DFT results

MnCd3Te4 (Pmm2)
functional: r2SCAN, with PBEsol+U's ε∞
max. Gamma-point phonon frequency (incl. LO/TO splitting): 191 1/cm
static birefringence: 0.0288

Ca2TaMoO6 (P21/m)
functional: r2SCAN+U, with HSE06's ε∞
max. Gamma-point phonon frequency (incl. LO/TO splitting): 816 1/cm
highest principal index of refraction: 2.27

monoclinic MoGd2O6
functional: r2SCAN+U, with HSE06's ε∞
max. Gamma-point phonon frequency (incl. LO/TO splitting): 880 1/cm
static birefringence: 1.00

SnCrRbS4 (Pm)
functional: r2SCAN+rVV10, with PBEsol+U's ε∞
max. Gamma-point phonon frequency (incl. LO/TO splitting): 368 1/cm
highest principal index of refraction: 2.71

Bi2ZnFe2O8(OH)2 (P21/c)
functional: r2SCAN+U, with PBEsol+U's ε∞
max. Gamma-point phonon frequency (incl. LO/TO splitting): 3407 1/cm

CoBa2O3 (Immm)
functional: r2SCAN+rVV10, with HSE06's ε∞
max. Gamma-point phonon frequency (incl. LO/TO splitting): 643 1/cm
total width of the hyperbolic bands: 435 1/cm

Ti2GdNaO6 (Pmc21)
functional: r2SCAN+U, with HSE06's ε∞
max. Gamma-point phonon frequency (incl. LO/TO splitting): 888 1/cm
highest principal index of refraction: 2.23

CuGd3O6 (P-1)
functional: r2SCAN+U, with HSE06's ε∞
max. Gamma-point phonon frequency (incl. LO/TO splitting): 673 1/cm

VAl3O6 (R3)
functional: r2SCAN+U, with HSE06's ε∞
max. Gamma-point phonon frequency (incl. LO/TO splitting): 859 1/cm
highest principal index of refraction: 1.89

EuLu2O4 (Pnma)
functional: r2SCAN, with HSE06's ε∞
max. Gamma-point phonon frequency (incl. LO/TO splitting): 619 1/cm

V3CaO8 (C2/m)
functional: r2SCAN+U, with HSE06's ε∞
max. Gamma-point phonon frequency (incl. LO/TO splitting): 1024 1/cm
1/ε_∞ − 1/ε_0: 0.183

LaVO3 (Pnma)
functional: r2SCAN+U, with HSE06's ε∞
max. Gamma-point phonon frequency (incl. LO/TO splitting): 708 1/cm